Computed values

compound & symmetry & case & method & remark & E_f [eV] \\
\hline
Mo3NbSe6Te2 & P3m1, trigonal & neutral vacant Mo site (site 2 of 3), 36-atom cell, from the pure elements & MS-B86bl & doubtful: it includes the strain energy of another functional's geometry & 4.02 \\
AlGa2P3 & Cm, monoclinic & neutral Al self-interstitial, 36-atom cell, from the pure elements & AM05 & doubtful: it includes the strain energy of another functional's geometry & 3.57 \\
Al6Ga4P5Sb5 & P1, triclinic & neutral vacant Sb site (site 3 of 5), 40-atom cell, from the pure elements & MACE-MPA-0 (machine-learned potential) & - & 2.44 \\
ZnMgS2 & I-42d, tetragonal & neutral vacant Zn site, 32-atom cell, from the pure elements & DFT-r2SCAN & - & 5.00 \\